Calculated properties

r²SCAN run on Ti3CO2 (Fddd, no. 70) finished: ratio of the second-greatest to the greatest of the three principal plasma energies = 0.78, share of sunlight that a flat surface absorbs = 33 %, transmittance of daylight through a film 200 nm thick = 0.00 %, plasmonic quality −ε1/ε2 at 555 nm = 1.02, reflectance at 555 nm = 68 %, contrast of the reflectance between polarisations at 555 nm = 5 points
r²SCAN run on neptunium antimonide (NpSb) (P4/mmm, no. 123) finished: ratio of the second-greatest to the greatest of the three principal plasma energies = 0.51, share of sunlight that a flat surface absorbs = 47 %, transmittance of daylight through a film 10 nm thick = 28 %, plasmonic quality −ε1/ε2 at 300 nm = 0.03, reflectance at 300 nm = 45 %, contrast of the reflectance between polarisations at 300 nm = 12 points
r²SCAN run on Nb2Te (C2/m, no. 12) finished: ratio of the second-greatest to the greatest of the three principal plasma energies = 0.95, share of sunlight that a flat surface absorbs = 44 %, transmittance of daylight through a film 200 nm thick = 0.00 %, plasmonic quality −ε1/ε2 at 555 nm = 0.00, reflectance at 555 nm = 52 %, contrast of the reflectance between polarisations at 555 nm = 6 points
r²SCAN run on Pd7Se2 (P21/c, no. 14) finished: ratio of the second-greatest to the greatest of the three principal plasma energies = 0.99, share of sunlight that a flat surface absorbs = 43 %, transmittance of daylight through a film 10 nm thick = 27 %, plasmonic quality −ε1/ε2 at 633 nm = 0.06, reflectance at 633 nm = 53 %, contrast of the reflectance between polarisations at 633 nm = 3 points
r²SCAN run on Zr4Cd2O (C2/m, no. 12) finished: ratio of the second-greatest to the greatest of the three principal plasma energies = 0.63, share of sunlight that a flat surface absorbs = 45 %, transmittance of daylight through a film 200 nm thick = 0.00 %, plasmonic quality −ε1/ε2 at 555 nm = 0.05, reflectance at 555 nm = 52 %, contrast of the reflectance between polarisations at 555 nm = 5 points
r²SCAN+rVV10 run on HfTi3N (Pmn21, no. 31) finished: ratio of the second-greatest to the greatest of the three principal plasma energies = 0.83, share of sunlight that a flat surface absorbs = 45 %, transmittance of daylight through a film 10 nm thick = 23 %, plasmonic quality −ε1/ε2 at 1550 nm = 0.00, reflectance at 1550 nm = 61 %, contrast of the reflectance between polarisations at 1550 nm = 7 points
r²SCAN run on La3Pd7Ge4 (C2/m) finished: ratio of the second-greatest to the greatest of the three principal plasma energies = 0.84, share of sunlight that a flat surface absorbs = 46 %, transmittance of daylight through a film 10 nm thick = 27 %, plasmonic quality −ε1/ε2 at 633 nm = 0.00, reflectance at 633 nm = 48 %, contrast of the reflectance between polarisations at 633 nm = 11 points
r²SCAN run on Fe4Pt (I4/m, no. 87) finished: ratio of the second-greatest to the greatest of the three principal plasma energies = 1, share of sunlight that a flat surface absorbs = 35 %, transmittance of daylight through a film 10 nm thick = 25 %, plasmonic quality −ε1/ε2 at 300 nm = 0.522, reflectance at 300 nm = 56 %, contrast of the reflectance between polarisations at 300 nm = 1 points
r²SCAN run on ZrAuGa (P-6m2, no. 187) finished: ratio of the second-greatest to the greatest of the three principal plasma energies = 1, share of sunlight that a flat surface absorbs = 48 %, transmittance of daylight through a film 10 nm thick = 16 %, plasmonic quality −ε1/ε2 at 633 nm = 0.00, reflectance at 633 nm = 54 %, contrast of the reflectance between polarisations at 633 nm = 12 points
r²SCAN+rVV10 run on Bi2InS4 (R-3m, no. 166) finished: ratio of the second-greatest to the greatest of the three principal plasma energies = 1, share of sunlight that a flat surface absorbs = 61 %, transmittance of daylight through a film 10 nm thick = 40 %, plasmonic quality −ε1/ε2 at 1550 nm = 0.00, reflectance at 1550 nm = 54 %, contrast of the reflectance between polarisations at 1550 nm = 1 points
r²SCAN+rVV10 run on Li3YIn4 (Im-3m, no. 229) finished: ratio of the second-greatest to the greatest of the three principal plasma energies = 1, share of sunlight that a flat surface absorbs = 31 %, plasmonic quality −ε1/ε2 at 300 nm = 1.12
r²SCAN run on Zr5In4Al (P4/mmm) finished: ratio of the second-greatest to the greatest of the three principal plasma energies = 1, share of sunlight that a flat surface absorbs = 47 %, transmittance of daylight through a film 10 nm thick = 29 %, plasmonic quality −ε1/ε2 at 633 nm = 0.00, reflectance at 633 nm = 48 %, contrast of the reflectance between polarisations at 633 nm = 1 points